Calculated properties

formula  symmetry  system  lab value  functional  result
Zr2YCsO6  Cm, No. 8  -  -  r2SCAN  net magnetic moment μ 0.00 Bohr magnetons per atom
AuPtRa2  Amm2, No. 38  -  -  PBEsol with the coupling to phonons  Sommerfeld constant γ 5.53 mJ/(mol K²)
rhombohedral β-copper thiocyanate  -  -  -  r2SCAN+D4  ΔH_f 0.14 eV per atom
VNa2O2N  Cmc21, No. 36  -  -  r2SCAN+rVV10  net magnetic moment μ 0.00 Bohr magnetons per atom
TaI2Cl2  Immm, No. 71  -  -  r2SCAN+rVV10  ΔH_f -1.11 eV per atom
KF3  I4/mcm, No. 140  -  -  G0W0 with spin-orbit coupling  calculated band-gap energy 6.77 eV
AgGaSnSe4  I-4  -  AgGaSnSe4 (tetragonal): density = 5.419 g/cm³ (calculated from X-ray cell)  r2SCAN  ρ 5.32 g/cm3; cohesive energy E_c 3.22 eV per atom
Zr3Al2Te8Cl2  P-3m1, No. 164  -  -  r2SCAN  net magnetic moment μ 0.00 Bohr magnetons per atom
Ti8Li2O17  C2/m, No. 12  -  -  HSE06  calculated minimum direct band gap 4.65 eV
Cu4KSe3  P4/mmm, No. 123  -  -  r2SCAN  electrical resistivity due to phonon scattering at 300 K in the direction of highest conductivity, calculated with r²SCAN 62.64 micro-ohm cm
half-Heusler AuLiSb  -  -  -  PBEsol with the coupling to phonons  Sommerfeld constant γ 3.80 mJ/(mol K²)
Bi2PtLi  P-3m1, No. 164  -  -  r2SCAN  ρ(300 K) 16.4 micro-ohm cm
PdRaAs2  Cmcm, No. 63  -  -  r2SCAN+rVV10  net magnetic moment μ 0.00 Bohr magnetons per atom
Sc2RuPt  Fm-3m  -  -  PBEsol  electrical resistivity of a square nanowire 8 nm wide at 300 K 23.9 micro-ohm cm
BeICl  P42/nmc  carriers: holes  -  full matrix elements in PBEsol, on HSE06's bands  hole mobility calculated with full matrix elements 13 cm²/(V s)
IrSc3C4  C2/m, No. 12  -  -  r2SCAN  ΔH_f -0.63 eV per atom